Relaxed structures from a DFT study of an O vacancy near the interface of Al2O3 on In-terminated InP(001)

They can include metastable forms and reference structures, such as a clean host or a free molecule. Learned potentials proposed many of the starting structures, and made any amorphous part.

A reaction's end (Al58H4In56O97P48, charge +2), relaxed in r2SCAN:
263
Lattice="11.8136 0 0 0 11.8136 0 0.3338 0.4991 31.6408" pbc="T T T"
In 0.528 0.131 0.034
In 9.002 3.032 0.105
In 11.531 6.27 0.129
O 7.913 10.854 0.085
In 2.766 3.293 0.175
In 6.077 0.031 0.395
In 8.938 9.218 0.855
In 2.955 9.071 0.973
P 4.537 4.739 1.512
P 7.43 1.767 1.674
P 10.305 4.628 1.665
P 7.335 7.475 1.734
P 1.567 1.704 1.795
P 1.376 7.388 1.818
P 10.663 10.766 1.822
P 4.572 10.624 2.016
In 5.915 3.27 3.107
In 8.988 0.295 3.163
In 11.84 3.186 3.152
In 3.089 6.055 3.184
In 8.871 6.083 3.213
In 6.001 8.975 3.335
In 0.065 9.096 3.273
In 2.995 0.319 3.354
P 4.561 1.772 4.711
P 10.391 1.761 4.72
P 1.569 4.606 4.656
P 7.404 4.634 4.707
P 10.381 7.572 4.681
P 7.527 10.559 4.652
P 4.445 7.567 4.755
P 1.57 10.544 4.761
In 6.026 0.217 6.136
In 0.098 6.114 6.129
In 11.868 0.24 6.168
In 3.029 3.175 6.194
In 8.907 3.198 6.197
In 5.97 6.115 6.207
In 3.024 9.083 6.243
In 8.951 9.079 6.174
P 10.424 4.669 7.638
P 4.535 10.579 7.648
P 1.552 1.694 7.661
P 7.459 1.691 7.665
P 4.494 4.644 7.68
P 1.53 7.589 7.665
P 7.458 7.617 7.653
P 10.412 10.559 7.655
In 3.04 0.218 9.142
In 8.945 0.221 9.144
In 5.986 3.169 9.149
In 11.885 3.182 9.132
In 3.017 6.12 9.144
In 8.96 6.148 9.126
In 5.984 9.09 9.144
In 11.869 9.074 9.144
P 4.505 1.704 10.622
P 10.415 1.709 10.612
P 1.528 4.672 10.62
P 7.489 4.662 10.589
P 4.511 7.584 10.597
P 10.415 7.6 10.645
P 1.536 10.557 10.6
P 7.458 10.568 10.614
In 2.983 9.026 12.05
In 11.888 0.226 12.107
In 6.023 0.26 12.112
In 3.01 3.188 12.082
In 8.959 3.202 12.102
In 6.029 6.133 12.084
In 8.915 9.08 12.107
In 11.887 6.123 12.159
P 4.489 10.517 13.431
P 4.556 4.625 13.519
P 1.517 1.758 13.562
P 7.484 1.765 13.588
P 10.415 4.642 13.64
P 1.538 7.62 13.63
P 7.475 7.592 13.603
P 10.358 10.588 13.555
In 3.04 12.003 14.883
In 3.098 6.087 14.993
In 5.98 9.158 14.981
In 8.969 0.297 15.103
In 5.955 3.181 15.116
In 11.738 9.054 15.084
In 11.805 3.116 15.178
In 8.976 6.134 15.155
P 1.373 10.771 16.348
P 4.666 1.394 16.424
P 1.853 4.385 16.449
P 7.275 10.776 16.443
P 4.566 7.604 16.472
P 7.475 4.587 16.626
P 10.484 1.58 16.734
P 10.488 7.522 16.666
In 2.881 9.151 17.475
In 8.842 9.138 17.575
In 2.915 2.401 17.914
In 6.347 6.444 17.925
In 8.859 2.943 18.153
O 1.453 7.838 18.324
In 0.609 0.507 18.35
In 1.474 5.814 18.408
In 6.034 0.303 18.474
O 7.246 8.158 18.57
O 7.747 1.375 19.131
O 4.369 3.264 19.142
H 9.592 3.953 19.337
O 2.496 10.13 19.304
O 8.551 10.273 19.369
O 4.176 0.683 19.708
O 3.267 5.939 19.666
H 8.887 6.671 19.801
Al 1.106 8.715 19.813
O 5.542 10.272 19.769
O 0.677 4.609 19.929
O 5.967 5.843 19.921
H 9.234 6.014 19.864
Al 7.064 9.325 19.905
O 11.261 9.338 19.931
Al 4.555 4.771 19.965
O 11.559 11.794 20.16
Al 1.059 2.946 20.329
Al 10.052 10.706 20.311
Al 3.837 10.818 20.277
Al 4.361 2.202 20.762
O 11.935 7.153 20.757
Al 7.924 1.41 20.945
O 11.346 2.48 20.982
O 6.21 2.17 21.095
O 2.354 8.349 21.07
O 2.557 2.892 21.204
Al 3.067 6.8 21.196
O 9.499 0.479 21.322
Al 0.403 5.589 21.392
O 7.107 8.248 21.358
Al 6.175 6.705 21.51
Al 10.897 8.425 21.537
O 4.686 4.003 21.564
O 8.479 3.063 21.688
O 9.505 9.651 21.657
Al 11.324 0.821 21.846
O 3.148 10.662 21.971
Al 10.199 3.291 22.126
Al 6.677 3.653 22.12
O 2.088 5.619 22.122
O 4.527 6.867 22.13
O 7.256 11.93 22.103
O 4.239 1.162 22.335
O 10.856 4.941 22.331
O 1.21 0.919 22.547
O 6.883 5.424 22.516
Al 3.034 4.058 22.6
O 9.813 7.432 22.606
O 0.331 9.159 22.628
Al 2.151 9.267 22.597
Al 8.4 8.603 22.679
Al 5.912 1.029 22.815
Al 8.91 11.491 22.993
Al 2.816 12.118 23.005
O 10.799 11.499 23.252
O 10.934 2.306 23.409
O 6.436 2.651 23.556
Al 10.181 6.057 23.629
O 1.567 3.721 23.742
O 2.848 8.089 23.762
O 4.117 4.72 23.874
O 8.472 9.99 23.881
Al 1.01 2.038 23.965
Al 3.778 6.541 24.006
O 7.566 7.697 23.999
Al 11.767 10.266 23.987
O 8.755 1.117 24.119
Al 7.157 6.013 24.228
O 1.791 10.353 24.23
O 8.881 5.186 24.404
O 2.753 1.236 24.537
O 6.094 0.409 24.57
O 11.678 6.364 24.551
Al 7.261 1.726 24.798
O 5.294 6.837 24.843
Al 1.129 5.101 24.857
Al 10.231 1.614 25.065
Al 2.381 8.972 25.235
Al 8.132 8.941 25.293
O 12.019 1.41 25.393
Al 5.011 4.486 25.375
O 6.741 4.737 25.387
O 2.569 5.946 25.369
O 10.971 9.558 25.386
O 6.331 9.549 25.579
O 9.417 7.575 25.723
O 10.165 3.305 25.94
Al 8.474 4.119 25.866
Al 11.338 7.766 25.852
Al 5.387 8.149 26.049
Al 6.049 11.22 26.045
Al 3.662 1.361 26.058
O 4.598 2.912 26.123
O 7.774 2.492 26.239
O 3.709 8.729 26.345
O 1.008 4.261 26.429
O 1.22 8.308 26.358
O 9.69 0.451 26.456
O 4.533 11.776 26.733
O 8.567 9.703 26.895
Al 10.236 10.509 26.868
Al 0.723 0.959 26.979
O 4.481 5.285 26.98
Al 2.6 5.06 27.128
Al 11.371 3.574 27.215
O 11.079 6.52 27.163
Al 9.312 6.63 27.212
O 6.559 7.43 27.225
O 12.038 11.156 27.213
O 2.363 1.416 27.297
O 8.633 5.031 27.409
O 6.907 12.073 27.385
Al 8.398 1.272 27.57
Al 2.581 8.063 27.727
Al 4.801 3.612 27.883
O 11.516 1.981 28.025
O 1.914 6.402 28.085
Al 5.548 6.298 28.238
Al 7.653 8.834 28.251
O 3.057 3.767 28.355
O 10.799 9.408 28.398
Al 12.072 6.116 28.525
O 4.149 7.516 28.509
Al 5.367 12.134 28.517
O 4.872 2.043 28.616
O 6.153 4.598 28.619
O 8.841 7.453 28.644
O 6.085 9.665 28.612
O 8.58 2.658 28.748
Al 0.399 10.347 28.746
O 11.65 4.416 28.796
O 1.99 9.501 28.831
Al 3.054 1.892 28.924
Al 7.886 4.236 28.879
O 9.206 12.095 29.001
O 3.671 11.922 29.326
Al 10.644 1.207 29.393
Al 5.163 8.53 29.546
Al 10.017 8.376 29.659
O 11.476 7.098 29.778
O 8.474 9.517 29.77
O 6.118 7.07 29.901
O 11.793 11.7 29.87
Al 3.01 10.476 29.951
Al 8.041 11.189 29.97
O 6.44 12.004 29.995
O 1.744 2.147 30.139
Al 0.561 3.482 30.144
O 8.133 4.822 30.585
O 10.916 2.463 30.707
O 4.162 9.345 30.692
H 4.318 2.993 30.853
O 1.278 4.73 31.17
O 10.389 8.414 31.416
O 2.11 10.815 31.418
In 6.813 6.197 31.609

A reaction's end (Al58H4In56O97P48, charge +2), relaxed in r2SCAN:
263
Lattice="11.8136 0 0 0 11.8136 0 0.3338 0.4991 31.6408" pbc="T T T"
In 6.488 5.738 0.009
In 0.532 0.133 0.092
O 7.913 10.845 0.13
In 9.006 3.064 0.166
In 2.792 3.323 0.23
In 11.508 6.323 0.191
In 6.081 0.043 0.428
In 2.958 9.087 1.011
In 8.948 9.239 0.96
P 4.536 4.78 1.53
P 7.416 1.791 1.692
P 10.298 4.663 1.7
P 1.56 1.736 1.818
P 1.365 7.423 1.848
P 7.319 7.503 1.775
P 10.666 10.803 1.872
P 4.558 10.658 2.035
In 5.899 3.293 3.127
In 8.968 0.331 3.194
In 11.832 3.215 3.179
In 3.071 6.08 3.209
In 8.852 6.106 3.252
In 0.061 9.125 3.317
In 2.983 0.35 3.38
In 5.977 9.011 3.367
P 4.543 1.806 4.732
P 10.366 1.804 4.734
P 1.545 4.642 4.68
P 7.377 4.658 4.725
P 10.362 7.602 4.704
P 7.503 10.597 4.672
P 4.415 7.604 4.769
P 1.558 10.583 4.783
In 0.071 6.146 6.148
In 5.998 0.251 6.151
In 11.837 0.273 6.16
In 3.002 3.208 6.199
In 8.878 3.229 6.209
In 5.94 6.148 6.202
In 8.925 9.111 6.178
In 3.003 9.121 6.256
P 1.512 1.725 7.654
P 7.429 1.727 7.681
P 4.463 4.686 7.68
P 10.383 4.704 7.659
P 1.5 7.634 7.677
P 7.42 7.654 7.65
P 4.503 10.617 7.67
P 10.381 10.602 7.652
In 8.912 0.25 9.128
In 2.989 0.262 9.124
In 5.947 3.215 9.128
In 11.843 3.198 9.112
In 2.99 6.165 9.123
In 8.905 6.19 9.113
In 5.95 9.117 9.133
In 11.836 9.127 9.122
P 10.376 1.728 10.622
P 4.454 1.754 10.601
P 1.496 4.697 10.582
P 7.419 4.721 10.598
P 4.477 7.62 10.61
P 10.366 7.66 10.619
P 1.486 10.61 10.611
P 7.432 10.59 10.607
In 5.96 0.283 12.024
In 8.902 3.246 12.038
In 2.986 3.257 12.039
In 11.837 6.155 12.047
In 2.947 9.083 12.011
In 11.833 0.255 12.114
In 5.954 6.168 12.109
In 8.872 9.108 12.085
P 4.451 10.569 13.414
P 1.496 1.825 13.534
P 7.369 1.835 13.507
P 1.524 7.589 13.549
P 4.456 4.683 13.589
P 10.368 4.705 13.56
P 7.443 7.624 13.624
P 10.312 10.589 13.597
In 3.084 0.341 14.814
In 8.817 0.37 14.949
In 5.907 9.181 14.935
In 11.897 3.326 15.045
In 11.746 8.956 14.958
In 5.845 3.16 15.093
In 2.991 6.139 15.06
In 8.874 6.066 15.093
P 1.506 10.617 16.123
P 10.315 1.873 16.449
P 7.209 10.824 16.391
P 4.607 1.424 16.526
P 4.574 7.624 16.498
P 7.38 4.603 16.629
P 10.347 7.528 16.63
P 1.504 4.78 16.666
In 11.543 11.762 17.4
In 2.957 9.162 17.549
In 8.786 9.31 17.543
In 2.985 2.93 17.607
In 6.397 6.528 17.934
In 8.874 3.138 18.148
In 11.972 6.391 18.336
O 10.114 10.739 18.429
O 1.392 8.056 18.454
In 6.356 11.997 18.586
O 7.429 8.13 18.683
H 1.544 2.192 18.855
O 7.919 1.549 19.149
O 4.355 3.256 19.172
H 9.782 4.197 19.195
O 2.51 10.322 19.29
H 2.369 5.369 19.64
O 7.825 10.617 19.665
O 4.55 0.531 19.816
O 3.228 5.853 19.767
Al 1.251 9.158 19.82
O 0.773 4.705 19.908
O 5.921 5.885 19.931
O 5.185 9.693 19.862
Al 4.616 4.727 20.02
Al 6.84 9.186 20.004
Al 9.691 10.675 20.169
Al 1.102 2.996 20.292
Al 3.886 10.756 20.329
O 11.576 9.842 20.395
O 11.616 7.103 20.562
Al 4.446 2.139 20.747
Al 8.049 1.442 20.938
O 11.424 2.41 20.999
O 6.294 2.157 21.126
O 2.224 8.371 21.114
O 9.736 0.394 21.199
O 2.573 2.9 21.246
Al 3.005 6.858 21.265
O 9.36 9.389 21.342
Al 0.343 5.644 21.362
O 7.022 8.144 21.451
O 4.743 3.958 21.597
Al 6.114 6.646 21.568
Al 10.927 8.495 21.555
O 8.568 3.055 21.694
O 3.101 10.649 22.008
Al 10.267 3.318 22.125
O 2.008 5.662 22.134
Al 11.284 0.913 22.172
Al 6.712 3.629 22.158
O 4.467 6.823 22.164
O 7.433 12.018 22.159
O 4.296 1.133 22.355
O 10.883 4.948 22.369
O 6.885 5.387 22.544
O 1.213 0.88 22.641
Al 3.025 4.058 22.615
Al 8.39 8.498 22.631
O 9.872 7.445 22.678
Al 2.099 9.268 22.682
Al 5.989 1.035 22.823
O 0.297 9.008 22.833
Al 2.862 12.109 23.03
Al 8.904 11.493 23.136
O 10.766 11.425 23.34
O 10.911 2.261 23.414
O 6.493 2.637 23.593
Al 10.195 6.072 23.703
O 1.579 3.713 23.782
O 2.864 8.092 23.795
O 8.533 9.905 23.804
O 4.106 4.715 23.888
O 7.594 7.649 24.023
Al 1.15 2.017 24.081
Al 3.768 6.534 24.054
Al 11.757 10.206 24.102
O 8.789 1.11 24.216
Al 7.183 5.976 24.256
O 1.78 10.343 24.296
O 8.895 5.146 24.42
O 2.805 1.239 24.566
O 11.694 6.335 24.62
O 6.148 12.186 24.569
Al 7.267 1.716 24.868
Al 1.143 5.089 24.91
O 5.3 6.811 24.862
Al 10.244 1.629 25.18
Al 8.176 8.896 25.283
Al 2.401 8.959 25.287
O 12.04 1.408 25.433
Al 5.01 4.512 25.406
O 6.749 4.721 25.419
O 2.58 5.943 25.405
O 6.361 9.525 25.549
O 10.951 9.536 25.489
O 9.441 7.524 25.738
Al 8.487 4.117 25.912
Al 11.36 7.741 25.913
O 10.197 3.317 25.979
Al 3.7 1.363 26.116
O 4.623 2.918 26.133
Al 5.411 8.137 26.062
Al 6.073 11.186 26.062
O 7.804 2.493 26.287
O 1.237 8.296 26.398
O 3.734 8.71 26.378
O 9.71 0.448 26.525
O 1.036 4.239 26.472
O 4.551 11.75 26.725
O 8.568 9.684 26.885
Al 10.236 10.5 26.95
Al 0.735 0.956 27.042
O 4.488 5.288 27.011
Al 2.614 5.052 27.189
O 11.095 6.513 27.226
O 6.566 7.422 27.24
O 2.38 1.42 27.321
Al 11.392 3.586 27.278
Al 9.329 6.622 27.259
O 12.059 11.15 27.258
O 8.646 5.027 27.448
O 6.925 12.066 27.385
Al 8.402 1.27 27.638
Al 2.594 8.056 27.78
Al 4.826 3.606 27.912
O 11.511 1.981 28.056
O 1.918 6.397 28.128
Al 5.561 6.304 28.281
Al 7.637 8.839 28.257
O 3.087 3.759 28.389
O 10.79 9.429 28.451
Al 5.385 12.097 28.542
O 4.891 2.016 28.597
O 6.162 4.602 28.649
Al 12.081 6.122 28.606
O 4.154 7.505 28.555
O 6.045 9.676 28.567
O 8.84 7.466 28.663
O 8.572 2.663 28.789
O 11.668 4.418 28.847
Al 0.407 10.35 28.803
Al 7.893 4.245 28.933
O 1.997 9.495 28.866
Al 3.074 1.891 28.97
O 9.217 12.103 29.052
O 3.684 11.913 29.336
Al 10.658 1.217 29.452
Al 5.17 8.546 29.566
Al 9.99 8.396 29.704
O 11.466 7.124 29.828
O 8.436 9.527 29.76
O 6.153 7.103 29.911
O 11.797 11.705 29.911
Al 3.02 10.478 29.985
Al 8.058 11.195 30.028
O 6.455 11.993 30.015
O 1.734 2.134 30.145
Al 0.576 3.484 30.21
O 8.141 4.849 30.618
O 10.917 2.481 30.747
O 4.181 9.358 30.719
H 4.279 2.969 30.861
O 1.303 4.746 31.194
O 10.359 8.455 31.449
O 2.111 10.82 31.436

A reaction's end (Al58H4In56O97P48, charge +2), relaxed in r2SCAN:
263
Lattice="11.8136 0 0 0 11.8136 0 0.3338 0.4991 31.6408" pbc="T T T"
In 6.49 5.75 0.008
In 0.537 0.143 0.093
O 7.914 10.844 0.129
In 9.006 3.073 0.163
In 2.792 3.332 0.221
In 11.511 6.328 0.189
In 6.086 0.045 0.433
In 2.965 9.093 1.015
In 8.954 9.244 0.961
P 4.547 4.777 1.529
P 7.43 1.79 1.693
P 10.31 4.663 1.7
P 1.577 1.739 1.819
P 1.378 7.42 1.846
P 7.333 7.503 1.781
P 10.678 10.803 1.874
P 4.572 10.655 2.042
In 5.917 3.293 3.124
In 8.985 0.331 3.196
In 0.035 3.215 3.179
In 3.088 6.08 3.207
In 8.87 6.104 3.254
In 0.078 9.122 3.315
In 3 0.352 3.381
In 5.994 9.008 3.371
P 4.57 1.799 4.731
P 10.391 1.796 4.737
P 1.57 4.635 4.68
P 7.401 4.649 4.727
P 10.387 7.594 4.706
P 7.527 10.59 4.674
P 4.438 7.595 4.773
P 1.583 10.574 4.781
In 0.1 6.139 6.149
In 6.026 0.244 6.152
In 11.864 0.262 6.159
In 3.033 3.203 6.196
In 8.906 3.222 6.21
In 5.967 6.139 6.203
In 8.953 9.104 6.177
In 3.03 9.115 6.257
P 1.552 1.709 7.647
P 7.455 7.639 7.649
P 7.465 1.713 7.684
P 4.498 4.672 7.684
P 10.419 4.69 7.66
P 1.534 7.621 7.68
P 4.539 10.604 7.673
P 10.416 10.586 7.654
In 3.025 0.248 9.124
In 8.949 0.234 9.129
In 5.986 3.201 9.13
In 11.889 3.181 9.102
In 3.029 6.155 9.125
In 8.944 6.179 9.113
In 5.992 9.104 9.13
In 11.87 9.109 9.127
P 4.497 1.735 10.605
P 10.437 1.701 10.614
P 1.538 4.677 10.577
P 7.468 4.701 10.599
P 4.526 7.604 10.611
P 10.405 7.64 10.629
P 1.529 10.588 10.611
P 7.48 10.565 10.611
In 5.998 0.251 12.02
In 3.031 3.244 12.035
In 8.977 3.23 12.017
In 11.877 6.124 12.047
In 2.998 9.069 12.01
In 11.875 0.22 12.122
In 6.013 6.159 12.107
In 8.919 9.09 12.104
P 4.497 10.547 13.427
P 1.544 1.802 13.529
P 7.469 1.784 13.468
P 1.57 7.564 13.534
P 4.51 4.669 13.581
P 10.414 4.679 13.573
P 7.495 7.6 13.642
P 10.373 10.552 13.626
In 3.123 0.325 14.818
In 8.859 0.325 14.975
In 5.99 3.156 15.005
In 11.922 3.263 15.042
In 3.053 6.152 15.044
In 11.804 8.898 14.986
In 5.95 9.153 14.951
In 8.946 6.061 15.123
P 1.576 10.577 16.131
P 4.771 1.392 16.449
P 7.272 10.759 16.42
P 10.359 1.834 16.495
P 4.606 7.613 16.522
P 7.417 4.598 16.627
P 1.561 4.733 16.645
P 10.472 7.436 16.682
In 3.381 3.173 17.328
In 11.52 11.625 17.349
In 8.843 9.186 17.53
In 3.015 9.15 17.633
In 6.394 6.485 17.988
In 8.865 3.116 18.167
In 0.399 6.323 18.433
O 10.078 10.688 18.433
O 1.356 8.146 18.453
In 6.374 11.953 18.612
O 7.427 8.12 18.695
H 1.042 1.944 18.784
O 4.354 3.301 19.142
O 7.91 1.535 19.171
H 1.609 1.644 19.193
H 9.739 4.15 19.245
O 2.487 10.374 19.314
O 3.246 5.983 19.67
O 7.796 10.633 19.71
O 4.532 0.566 19.801
O 5.176 9.741 19.809
Al 1.224 9.202 19.858
O 0.508 4.715 19.96
Al 4.487 4.825 19.984
O 5.965 5.818 19.957
Al 6.824 9.188 20.002
Al 9.66 10.685 20.181
Al 3.877 10.791 20.339
O 11.563 9.925 20.439
Al 0.962 3.157 20.529
O 11.635 7.191 20.6
Al 4.444 2.185 20.712
Al 8.006 1.466 20.963
O 6.262 2.198 21.12
O 11.326 2.412 21.056
Al 2.979 6.842 21.137
O 2.221 8.4 21.121
O 2.512 2.907 21.194
O 9.685 0.389 21.257
O 9.333 9.379 21.327
Al 0.282 5.73 21.42
O 6.975 8.151 21.455
O 4.656 3.98 21.558
Al 6.06 6.645 21.565
Al 10.918 8.545 21.588
O 8.516 3.081 21.725
O 3.104 10.672 22.021
O 1.976 5.673 22.108
Al 11.234 0.93 22.229
Al 10.189 3.367 22.204
Al 6.665 3.663 22.153
O 4.409 6.838 22.156
O 7.373 12.05 22.176
O 4.247 1.182 22.337
O 10.843 4.987 22.43
Al 3.021 4.1 22.581
O 6.832 5.405 22.567
Al 8.361 8.504 22.623
O 1.181 0.915 22.661
O 9.865 7.483 22.707
Al 2.109 9.274 22.687
Al 5.933 1.07 22.833
O 0.299 9.045 22.857
Al 2.836 12.127 23.038
Al 8.864 11.518 23.135
O 10.738 11.448 23.392
O 10.857 2.286 23.456
O 6.444 2.667 23.592
O 1.567 3.725 23.754
Al 10.153 6.137 23.779
O 2.868 8.132 23.824
O 8.505 9.92 23.788
O 4.093 4.73 23.872
Al 3.761 6.561 24.004
O 7.582 7.659 24.028
Al 1.158 2.037 24.113
Al 11.762 10.237 24.125
O 8.745 1.122 24.232
Al 7.136 5.993 24.269
O 1.785 10.385 24.312
O 8.86 5.151 24.431
O 6.094 0.406 24.579
O 2.798 1.255 24.577
O 11.7 6.364 24.63
O 5.288 6.822 24.85
Al 7.225 1.746 24.868
Al 1.141 5.106 24.894
Al 10.218 1.637 25.189
Al 8.171 8.91 25.27
Al 2.412 9.001 25.303
O 12.026 1.431 25.448
Al 4.977 4.536 25.4
O 6.719 4.734 25.436
O 2.581 5.95 25.393
O 6.355 9.543 25.546
O 10.951 9.548 25.502
O 9.456 7.513 25.701
Al 8.458 4.129 25.922
Al 11.38 7.762 25.919
O 10.169 3.325 25.997
Al 3.696 1.376 26.126
O 4.601 2.939 26.133
Al 5.405 8.15 26.052
Al 6.056 11.201 26.063
O 7.774 2.505 26.295
O 1.248 8.324 26.409
O 3.74 8.733 26.397
O 9.699 0.456 26.532
O 1.024 4.248 26.455
O 4.539 11.76 26.741
O 8.57 9.676 26.877
O 4.476 5.307 27.015
Al 10.231 10.509 26.955
Al 0.728 0.969 27.051
Al 2.604 5.065 27.178
O 11.096 6.537 27.229
Al 9.33 6.634 27.244
O 6.556 7.434 27.234
O 2.373 1.43 27.328
Al 11.384 3.593 27.272
O 12.054 11.163 27.263
O 6.917 12.071 27.388
O 8.634 5.046 27.45
Al 8.389 1.282 27.64
Al 2.597 8.069 27.788
Al 4.817 3.624 27.909
O 11.505 1.993 28.065
O 1.914 6.409 28.123
Al 5.553 6.318 28.28
Al 7.631 8.843 28.253
O 3.076 3.772 28.385
O 10.788 9.441 28.456
Al 5.38 12.111 28.547
O 4.886 2.031 28.593
Al 12.08 6.133 28.604
O 4.148 7.514 28.572
O 8.841 7.477 28.649
O 6.046 9.686 28.57
O 6.153 4.618 28.653
O 8.558 2.675 28.792
O 11.668 4.429 28.84
Al 0.406 10.36 28.807
Al 7.884 4.259 28.934
O 1.997 9.508 28.875
Al 3.07 1.906 28.972
O 9.21 12.114 29.055
O 3.682 11.931 29.348
Al 10.653 1.225 29.456
Al 5.171 8.558 29.571
Al 9.986 8.402 29.701
O 11.464 7.131 29.829
O 8.434 9.531 29.756
O 6.161 7.118 29.91
O 11.795 11.715 29.917
Al 3.021 10.492 29.992
Al 8.053 11.199 30.027
O 6.453 12.004 30.019
O 1.732 2.145 30.15
Al 0.573 3.495 30.204
O 8.141 4.86 30.62
O 10.915 2.492 30.747
O 4.186 9.374 30.724
H 4.28 2.988 30.846
O 1.303 4.754 31.191
O 10.357 8.458 31.447
O 2.115 10.828 31.446
